First-principles data

| Crystal | Functional | Remark | Result |
|---|---|---|---|
| a-SiO$_{2}$/mostly crystalline HfO$_{2}$ interface with a 50/50 Sn/Te mixed-oxide layer | r2SCAN | a learned potential made the glass | threshold shift -0.390 V; added thickness 3.210 Å; energy per cation from its crystalline oxide 0.227 eV |
| HoS(100) on LiI(100) | r²SCAN+rVV10 | this method failed a lab check: work of separation | work of separation 0.34 J/m² |
| SrIn$_{2}$P$_{2}$(0001)/hexagonal MoS$_{2}$(0001) interface | r²SCAN+rVV10 with HSE06 band edges | - | valence offset (film less substrate) 0.41 eV; conduction offset (film less substrate) -0.03 eV |
| MgPSe$_{3}$/SnSe$_{2}$ van der Waals heterostructure | r²SCAN+rVV10 | - | binding energy 12.09 meV/Å²; spacing 3.582 Å; interface dipole -0.064 eV |